Simulation summary

With HSE06 on r2SCAN geometries, we obtain for a Zn atom (bonded to 4 O; 2.99 Å from the defect) at an O vacancy holding one H (charge -1; as H on metal; the missing O was bonded to 2 In and 1 Ga; nearest metals Zn at 1.7 Å, In at 2.0 Å, In at 2.5 Å, Zn at 3.0 Å and Ga at 3.5 Å) in amorphous InGaZnO4 (cooled at 270 K/ps) (remark: such values missed their lab check; a learned potential made the glass; it may ionize in a larger cell; metals trap two of the electrons, and in HSE06 such forms are almost never as stable as charge +1) a quadrupole coupling C_Q of ⁶⁷Zn of 23.6 MHz.